Within HSE06, the N_O–F_O complex in hafnon (HfSiO4) (charge -1, spin 1/2, about Cs symmetry, nucleus: O with 1 Si at 1.66 Å and 2 Hf at 2.14 Å, 2.7 Å from the atom with the most spin) (remark: this charge is never the stable one) is found to have a smallest-magnitude principal value of the ¹⁷O hyperfine tensor of -70.8 MHz, a ¹⁷O HFC principal value A_ii (second largest in magnitude) of -70.9 MHz, a principal component of A(¹⁷O) with the largest absolute value of -104 MHz and a core-polarization contribution to the ¹⁷O isotropic hyperfine coupling constant of 7.51 MHz.
The Si_Al–Ge_Al complex in corundum (Al2O3) (charge -1, spin 1/2, about C3 symmetry, nucleus: O with 4 Al at 1.87 to 1.99 Å, 2.81 Å from the atom with the most spin, mean of 3 alike) was studied in HSE06 (remark: this charge is never the stable one), where its smallest-magnitude principal value of the ¹⁷O hyperfine tensor equals -49.3 MHz, its ¹⁷O HFC principal value A_ii (second largest in magnitude) equals -49.3 MHz, its principal component of A(¹⁷O) with the largest absolute value equals -66.6 MHz and its core-polarization contribution to the ¹⁷O isotropic hyperfine coupling constant equals 3.71 MHz.
Within HSE06, the N_O–Al_Zr complex in baddeleyite (ZrO2) (charge +1, spin 1/2, on the O site with 3 Zr at a mean 2.09 Å, about C1 symmetry, nucleus: O with 3 Zr at 2.11 to 2.23 Å and 1 Al at 2.41 Å, 2.7 Å from the atom with the most spin) (remark: this charge is never the stable one) is found to have a smallest-magnitude principal value of the ¹⁷O hyperfine tensor of -2.76 MHz, a ¹⁷O HFC principal value A_ii (second largest in magnitude) of -2.99 MHz, a principal component of A(¹⁷O) with the largest absolute value of -14.3 MHz and a core-polarization contribution to the ¹⁷O isotropic hyperfine coupling constant of 2.90 MHz.
A Hg_Hf center in monoclinic HfO2 (space group P2_1/c, No. 14) (charge -3, spin 1/2, about C1 symmetry, nucleus: O with 3 Hf at 2.09 to 2.14 Å, 2.59 Å from the atom with the most spin) was studied in HSE06 (remark: this charge is never the stable one), where its smallest-magnitude principal value of the ¹⁷O hyperfine tensor equals -41.3 MHz, its ¹⁷O HFC principal value A_ii (second largest in magnitude) equals -41.4 MHz, its principal component of A(¹⁷O) with the largest absolute value equals -58.3 MHz and its core-polarization contribution to the ¹⁷O isotropic hyperfine coupling constant equals 3.88 MHz.
Within HSE06, a V_O center in zircon-type ZrSiO4 (charge +1, spin 1/2, about Cs symmetry, nucleus: O with 1 Si at 1.61 Å and 2 Zr at 2.23 to 2.24 Å, 1.61 Å from the atom with the most spin) (remark: this charge is never the stable one) is found to have a smallest-magnitude principal value of the ¹⁷O hyperfine tensor of -35.6 MHz, a ¹⁷O HFC principal value A_ii (second largest in magnitude) of -36.8 MHz, a principal component of A(¹⁷O) with the largest absolute value of -76.8 MHz and a core-polarization contribution to the ¹⁷O isotropic hyperfine coupling constant of 9.93 MHz.
The V_O–Li_Mg complex in MgO (space group Fm-3m, No. 225) (charge 0, spin 1/2, about C4v symmetry, nucleus: O with 6 Mg at 2.09 to 2.13 Å, 3.67 Å from the atom with the most spin, mean of 4 alike) was studied in HSE06, where its smallest-magnitude principal value of the ¹⁷O hyperfine tensor equals -12.5 MHz, its ¹⁷O HFC principal value A_ii (second largest in magnitude) equals -12.5 MHz, its principal component of A(¹⁷O) with the largest absolute value equals -21.0 MHz and its core-polarization contribution to the ¹⁷O isotropic hyperfine coupling constant equals 1.98 MHz.
The In_Ga–Fe_Ga complex in monoclinic Ga2O3 (charge +1, spin 2, on the Ga site with 6 O at a mean 2.00 Å and the Ga site with 6 O at a mean 2.00 Å, about C1 symmetry, nucleus: O with 1 Fe at 1.85 Å and 2 Ga at 1.88 to 2.01 Å, 1.85 Å from the atom with the most spin) was studied in HSE06 (remark: the ground state is unsure), where its smallest-magnitude principal value of the ¹⁷O hyperfine tensor equals -2.86 MHz, its ¹⁷O HFC principal value A_ii (second largest in magnitude) equals -8.69 MHz, its principal component of A(¹⁷O) with the largest absolute value equals -15.3 MHz and its core-polarization contribution to the ¹⁷O isotropic hyperfine coupling constant equals 1.47 MHz.
Within HSE06, C on Si's site next to interstitial Na in alpha-quartz SiO2 (space group P3221) (charge 0, spin 1/2, about C1 symmetry, nucleus: O with 1 C at 1.32 Å and 1 Si at 1.61 Å, 1.32 Å from the atom with the most spin) is found to have a smallest-magnitude principal value of the ¹⁷O hyperfine tensor of -68.8 MHz, a ¹⁷O HFC principal value A_ii (second largest in magnitude) of -69.5 MHz, a principal component of A(¹⁷O) with the largest absolute value of -114 MHz and a core-polarization contribution to the ¹⁷O isotropic hyperfine coupling constant of 9.23 MHz.